Simulation summary

C9H11CuNO3 [P-1] was studied in r2SCAN+rVV10, where its average N Bader charge equals -1.33 e, its average H Bader charge equals 0.06 e, its average Cu Bader charge equals 1.16 e, its average C Bader charge equals 0.35 e and its average O Bader charge equals -1.22 e. MgAg3Ga7 [P3m1] was studied in r²SCAN, where its average Mg Bader charge equals 1.56 e, its average Ag Bader charge equals -0.33 e and its average Ga Bader charge equals -0.08 e. Within r²SCAN, RhSn [P213] is found to have an average Rh Bader charge of -0.63 e and an average Sn Bader charge of 0.63 e. Within r²SCAN, C15b MgCu4Sn is found to have an average Mg Bader charge of 1.62 e, an average Cu Bader charge of -0.36 e and an average Sn Bader charge of -0.19 e. FeRh6Cu [P4/mmm] was studied in r²SCAN, where its average Fe Bader charge equals 0.80 e, its average Rh Bader charge equals -0.18 e and its average Cu Bader charge equals 0.26 e. CaMn2O4 [Fddd] was studied in r2SCAN+U, where its average Ca Bader charge equals 1.60 e, its average Mn Bader charge equals 1.76 e and its average O Bader charge equals -1.28 e. Within r2SCAN+rVV10, CuScTe2 [P3m1] is found to have an average Cu Bader charge of 0.23 e, an average Sc Bader charge of 1.67 e and an average Te Bader charge of -0.95 e. Within r²SCAN, Ti2Nb2VB6 [Cmmm] is found to have an average Ti Bader charge of 1.36 e, an average Nb Bader charge of 0.93 e, an average V Bader charge of 1.30 e and an average B Bader charge of -0.98 e. Within r²SCAN, MgHfPdAg [F-43m] is found to have an average Mg Bader charge of 1.57 e, an average Hf Bader charge of 1.61 e, an average Pd Bader charge of -1.82 e and an average Ag Bader charge of -1.36 e. Within r²SCAN, Y3Cu4Au2 [C2/m] is found to have an average Y Bader charge of 1.75 e, an average Cu Bader charge of -0.60 e and an average Au Bader charge of -1.41 e. Ca2Ir2GaSn3 [Cm] was studied in r²SCAN, where its average Ca Bader charge equals 1.39 e, its average Ir Bader charge equals -1.60 e, its average Ga Bader charge equals 0.15 e and its average Sn Bader charge equals 0.09 e. Within r²SCAN, niobium tin carbide MAX phase is found to have an average Nb Bader charge of 1.28 e, an average Sn Bader charge of -0.67 e and an average C Bader charge of -1.89 e. Within r2SCAN+U+rVV10, CoSiF6·6H2O [P-1] is found to have an average Co Bader charge of 1.50 e, an average H Bader charge of 0.64 e, an average Si Bader charge of 3.41 e, an average O Bader charge of -1.24 e and an average F Bader charge of -0.86 e. SrZr3N4 [P63/mmc] was studied in r²SCAN, where its average Sr Bader charge equals 1.34 e, its average Zr Bader charge equals 2.11 e and its average N Bader charge equals -1.92 e. YScAl3Si2 [Cm] was studied in r²SCAN, where its average Y Bader charge equals 1.46 e, its average Sc Bader charge equals 1.44 e, its average Al Bader charge equals 0.34 e and its average Si Bader charge equals -1.95 e. Within r²SCAN, RhIn4 [P4/mmm] is found to have an average Rh Bader charge of -0.99 e and an average In Bader charge of 0.25 e. AgAl3 [P2/c] was studied in r²SCAN, where its average Ag Bader charge equals -0.92 e and its average Al Bader charge equals 0.31 e. Within r²SCAN, Nb4AuC2O [P-6m2] is found to have an average Nb Bader charge of 1.58 e, an average Au Bader charge of -1.06 e, an average C Bader charge of -1.93 e and an average O Bader charge of -1.39 e. La2Pd3Cu [Pmm2] was studied in r²SCAN, where its average La Bader charge equals 1.59 e, its average Pd Bader charge equals -0.93 e and its average Cu Bader charge equals -0.38 e. Y2MgIr4Si3 [P-4m2] was studied in r²SCAN, where its average Y Bader charge equals 1.83 e, its average Mg Bader charge equals 1.57 e, its average Ir Bader charge equals -1.98 e and its average Si Bader charge equals 0.89 e. Within r²SCAN, Ti8Bi2Sb [C2/m] is found to have an average Ti Bader charge of 0.55 e, an average Bi Bader charge of -1.39 e and an average Sb Bader charge of -1.58 e. NbAgAu [P4/nmm] was studied in r²SCAN, where its average Nb Bader charge equals 0.53 e, its average Ag Bader charge equals 0.07 e and its average Au Bader charge equals -0.59 e. barium yttrium oxide (BaY2O4) [Cmcm] was studied in r²SCAN, where its average Ba Bader charge equals 1.52 e, its average Y Bader charge equals 2.18 e and its average O Bader charge equals -1.47 e. Within r²SCAN, Na4OsN3 [Cc] is found to have an average Na Bader charge of 0.84 e, an average Os Bader charge of 0.98 e and an average N Bader charge of -1.45 e. eta-carbide Mo6Co6C was studied in r²SCAN, where its average Mo Bader charge equals 0.55 e, its average Co Bader charge equals -0.29 e and its average C Bader charge equals -1.58 e. Within r2SCAN+U, Ag2NiF8 [P21/c] is found to have an average Ag Bader charge of 1.55 e, an average Ni Bader charge of 1.57 e and an average F Bader charge of -0.58 e. RaVOF4 [Fdd2] was studied in r2SCAN+U, where its average Ra Bader charge equals 1.80 e, its average V Bader charge equals 2.23 e, its average O Bader charge equals -0.91 e and its average F Bader charge equals -0.78 e. Within r2SCAN+rVV10, lanthanum diarsenide (LaAs2) [Cmce] is found to have an average La Bader charge of 1.60 e and an average As Bader charge of -0.80 e. Within r²SCAN, La4Cu2O [I4/mmm] is found to have an average La Bader charge of 1.18 e, an average Cu Bader charge of -1.64 e and an average O Bader charge of -1.45 e. Within r2SCAN+rVV10, RbInS2 [C2/c] is found to have an average Rb Bader charge of 0.83 e, an average In Bader charge of 1.31 e and an average S Bader charge of -1.07 e. Within r2SCAN+rVV10, CuHg2GaTe4 [I-4] is found to have an average Cu Bader charge of 0.22 e, an average Hg Bader charge of 0.16 e, an average Ga Bader charge of 0.69 e and an average Te Bader charge of -0.31 e. Within r²SCAN, Nb2Mn3Ir [P63/mmc] is found to have an average Nb Bader charge of 0.90 e, an average Mn Bader charge of 0.03 e and an average Ir Bader charge of -1.88 e.